At the DFT-PBEsol level, the Ru vacancy on Al-terminated Os2Al3-type Ru2Al3(101) (ideal cut, lowest-energy termination) (remark: the same calculation in r2SCAN missed its lab check on pure metals' adatoms; its lowest form is Al vacancy plus Al on Ru's site; this ideal face wouldn't be stable in equilibrium; uses lower magnetic states in which it wasn't relaxed) shows an activation energy for migration along [010] of 1.59 eV, a total activation energy of diffusion (E_form + E_mig) in the [010] direction, stoichiometric crystal at 300 °C of 2.65 eV and a migration barrier along [010] relative to the lowest metastable state on the path of 1.59 eV.
At the HSE06 on r2SCAN geometries level, an interstitial Mo atom in amorphous SiOC with 9% C and no H (q = +3, midgap Fermi level, mean over the most stable site in each supercell) (remark: not checked against measurements; the glass is a bond-switching model) shows a solution energy referenced to the isolated Mo atom of 1.98 eV.
At the transition-state theory on HSE06-D3(BJ)//r2SCAN+rVV10 level, the reaction Si-H* + SiHCl3 → Si-SiHCl2* + HCl on Si(110), with one H on each top Si atom (1.25 nm² cell, gas at 10 Pa) (remark: r2SCAN+rVV10 missed its lab check on sticking probabilities; with estimated vibrations) shows a log10 k_fwd (k_fwd in s⁻¹, adsorbed reactant) at 250 °C of -11.6.
At the HSE06 on r2SCAN geometries level, a Zn atom (bonded to 4 O; 3.47 Å from the defect) at an O vacancy holding one H (charge +1; as H on metal; the missing O was bonded to 3 In and 1 Zn; nearest metals In at 1.9 Å, In at 2.2 Å, In at 2.3 Å, Ga at 3.5 Å and Zn at 3.5 Å) in a-In–Ga–Zn–O with cation ratio In:Ga:Zn = 2:1:1 (remark: such values missed their lab check; a learned potential made the glass; includes a lasting rearrangement of the glass) shows a zinc-67 quadrupolar coupling C_Q of 26.6 MHz.
At the PBE0-D3(BJ)//ωB97X-D3(BJ) level, gaseous CoCp(N2) (name: (cyclopentadienyl)(dinitrogen)cobalt) (remark: not checked against measurements) shows an adiabatic ionization potential of 6.87 eV and an electron affinity E(optimized neutral) − E(optimized anion) of 0.47 eV.
According to transition-state theory on optB88-vdW//r2SCAN+rVV10, tetrakis(dimethylamido)hafnium adsorbed on a full inhibitor layer of trimethoxy(propyl)silane (bound by Si(nPr)(OMe)3 + H* → SiC5H13O2* + CH4O; 2.5 per nm²), less one molecule per cell, on a-HfO₂ (6.7 OH/nm²) (1.19 nm² surface unit cell, gas-phase pressure of 10 Pa) (remark: not checked against measurements; one patch of a glass that a learned potential made; with estimated vibrations) has a log10 of the equilibrium fractional coverage of the molecular (non-dissociated) precursor state at 250 °C, ignoring its reactions of -4.6.
At the DFT-r2SCAN level, V_O with 2 added H near the a-Al₂O₃/a-InGa₃Zn₂O₈ interface (a-InGa₃Zn₂O₈ side of interface 2, d = 0.8 Å) (remark: one site in one model; one charge is only metastable; the glass itself may hold the carrier; the passivant doesn't stay bonded at the defect; an unsure charge correction; the same calculation in HSE06 missed its lab check) shows a (+4/+2) charge transition level above the VBM of amorphous InGa₃Zn₂O₈ of 2.03 eV.
According to PBE0-D3(BJ)//ωB97X-D3(BJ), an intermediate of the gas-phase ligand exchange Ir(EtCp)(chd) + AlCl3 → Ir(chd)Cl + Al(EtCp)Cl2 (singlet, with both the old and the new bonds; chd: 1,3-cyclohexadiene) (remark: not checked against measurements) has an enthalpy relative to the separated reactants at 298 K of -14.8 kJ mol⁻¹.
At the ωB97X-D3(BJ) level, gaseous Mo(CO)(N2)⁺ (sextet, cation of: carbonyl(dinitrogen)molybdenum) shows a zero-point energy of 0.400 eV, a lowest harmonic vibrational frequency of 44 cm-1 and a largest harmonic wavenumber of 2489 cm-1.
At the r2SCAN+rVV10 level, a (111) superlattice composed of the perovskites SrTiO₃ and CaZrO₃ (2 and 2 cation planes in turn, stress-free, space group R3, pseudocubic axes a ≤ b ≤ c) (remark: not checked against measurements) shows an a-axis length of 3.976 angstrom, a lattice parameter b of 3.976 angstrom, a lattice parameter c of 3.976 angstrom, a V/Z of 62.82 Å³, a mean bridging-anion bond angle between neighbouring octahedra of 156.5 degrees and a largest deviation of α, β or γ from 90° of 0.7 degrees.
According to transition-state theory on RPBE with PBEsol's prefactor, an isolated Ru adatom on Cu(100) with 25% Mn in the top layer (remark: not checked against measurements; functionals disagree on its spin; the added element's arrangement is assumed) has a rate constant k_hop(25 °C) per path, easiest direction of 0.012 s⁻¹, a rate constant k_hop(100 °C) per path, easiest direction of 9.5 s⁻¹, a rate constant k_hop(250 °C) per path, easiest direction of 20000 s⁻¹ and a rate constant k_hop(400 °C) per path, easiest direction of 1.4e+06 s⁻¹.
At the r2SCAN+rVV10 level, a free-standing (101) film of 8 cation layers cut from polar orthorhombic (Pca21) Hf0.5Zr0.5O2 (polar axis c, Hf and Zr in alternate planes, with 1 × (O²⁻ added on the positive face and O²⁻ taken off on the negative face) per 37 Å² cell) (remark: the same calculation in HSE06 missed its lab check; it may have no barrier to the lower form; only metastable; the k-mesh can miss a band edge) shows an IE from the bulk valence band edge (P⁺ face) of 7.54 eV and an IP (bulk VBM, P⁻ surface) of 5.10 eV.